Simulation summary

Hf₂Ir₂BiSb (P4̄m2, tetragonal); PET-OMAD-S (machine-learned potential) (remark: without LO-TO splitting); top zone-centre optical mode 183 cm-1